clean Si₀.₅Ge₀.₅(100)-p(2×2) with buckled dimers, F atom (bonded to Si of the surface; F-surface Si 1.61 Å) of reacted XeF2 (split into Xe (with no bond to the surface) and 2 × F (on Si)), surface concentration Γ = 0.82 nm⁻² by r2SCAN ΔSCF on r2SCAN+rVV10 geometries (remark: its lab check passed, but had no case like this; one random arrangement of the alloy; other products may be lower) -> F 1s binding energy (referenced to the vacuum level of the adsorbate-free surface, calibrated to one measured line) 690.39 eV